Calculated properties

With r²SCAN+rVV10, we obtain for Al and In on each other's sites in In3AlSb4 in I-42m (charge: 0) an energy cost of swapping two nearby atoms of 0.04 eV.

Calculations on Er and K on each other's sites in KErW2O8 in C2/c (charge: 0) with r²SCAN yield an energy cost of swapping two nearby atoms of 3.66 eV.

With r²SCAN, we obtain for Si/Y site exchange in hexagonal YSi$_2$ (charge: 0) an energy cost of swapping two nearby atoms of 3.81 eV.

Calculations on Al/In site exchange in In$_7$AlP$_8$ in #216 (charge: 0) with r²SCAN+rVV10 yield an energy cost of swapping two nearby atoms of -0.23 eV.

With r²SCAN, we obtain for Mn/Pd site exchange in antiperovskite Mn$_3$PdN (charge: 0) an energy cost of swapping two nearby atoms of 1.85 eV.

With r²SCAN, we obtain for Ni/Zr site exchange in Zr$_4$Ni$_2$H$_9$ in #2 (charge: 0) (remark: ends as another defect, in which an exchanged atom lies far from the site that it was given) an energy cost of swapping two nearby atoms of 3.19 eV.

Calculations on Ba/Sb site exchange in BaSb$_2$O$_4$ in #12 (charge: 0) with r²SCAN+rVV10 yield an energy cost of swapping two nearby atoms of 1.53 eV.

With r²SCAN, we obtain for Ba/Mg site exchange in Ba$_2$Mg$_3$F$_{10}$ in #12 (charge: 0) (remark: ends as another defect, in which an exchanged atom lies far from the site that it was given) an energy cost of swapping two nearby atoms of 2.80 eV.

With r²SCAN, we obtain for Hf/Ta site exchange in Hf$_5$TaC$_6$ in #12 (charge: 0) an energy cost of swapping two nearby atoms of 0.08 eV.

Calculations on Ca/Cr site exchange in Ca$_2$CrN$_3$ in #2 (charge: 0) with r²SCAN yield an energy cost of swapping two nearby atoms of 6.31 eV.

With r²SCAN, we obtain for Pd/Sr site exchange in Sr$_2$PdO$_3$ in #71 (charge: 0) (remark: ends as another defect, in which an exchanged atom lies far from the site that it was given) an energy cost of swapping two nearby atoms of 4.55 eV.

Calculations on Cl and O on each other's sites in tetragonal LaOCl in P4/nmm (charge: 0) with r²SCAN yield an energy cost of swapping two nearby atoms of 4.46 eV.

With r²SCAN, we obtain for Nb/Si site exchange in A15 Nb$_3$Si in #223 (charge: 0) an energy cost of swapping two nearby atoms of 0.96 eV.

Calculations on Ca and Pd on each other's sites in CaPdF6 in R-3 (charge: 0) with r²SCAN yield an energy cost of swapping two nearby atoms of 4.08 eV.

Calculations on Al/Sr site exchange in SrAl$_4$O$_7$ in #15 (charge: 0) with r²SCAN (remark: ends as another defect, in which an exchanged atom lies far from the site that it was given) yield an energy cost of swapping two nearby atoms of 4.86 eV.

With r²SCAN, we obtain for Sn/Y site exchange in Y$_3$Sn$_4$ in #63 (charge: 0) an energy cost of swapping two nearby atoms of 2.46 eV.

Calculations on Ga/Y site exchange in YGa$_2$ in #191 (charge: 0) with r²SCAN yield an energy cost of swapping two nearby atoms of 4.63 eV.

With r²SCAN, we obtain for Cu and Nb on each other's sites in CuNb13O33 in C2/m (charge: 0) (remark: ends as another defect, in which an exchanged atom lies far from the site that it was given) an energy cost of swapping two nearby atoms of 3.77 eV.

With r²SCAN+U, we obtain for Mg/Ni site exchange in SrMgNiF$_6$ in #163 (charge: 0) an energy cost of swapping two nearby atoms of 0.00 eV.

With r²SCAN, we obtain for S/Zn site exchange in 8H-ZnS (charge: 0) (remark: ends as another defect, in which an exchanged atom lies far from the site that it was given) an energy cost of swapping two nearby atoms of 7.37 eV.

Calculations on O and S on each other's sites in Y2OS2 in P21/c (charge: 0) with r²SCAN yield an energy cost of swapping two nearby atoms of 2.37 eV.

Calculations on Sc/Zn site exchange in ScZn$_{12}$ in #139 (charge: 0) with r²SCAN yield an energy cost of swapping two nearby atoms of 2.79 eV.

With r²SCAN, we obtain for As/Co site exchange in LaCo$_2$AsN in #63 (charge: 0) (remark: ends as another defect, in which an exchanged atom lies far from the site that it was given) an energy cost of swapping two nearby atoms of 2.46 eV.

Calculations on As/Ru site exchange in marcasite-type RuAs$_2$ (charge: 0) with r²SCAN yield an energy cost of swapping two nearby atoms of 5.71 eV.